P on the Co sublattice at the Σ3 (112)[11̄0] symmetric tilt GB of CaF2-type CoSi₂, substituting for Co 3.2 Å from the boundary plane, one solute atom per 1.04 nm² by r2SCAN meta-GGA (remark: not checked against measurements) => segregation energy from a substitutional site in bulk CoSi2 (negative if bound) 0.64 eV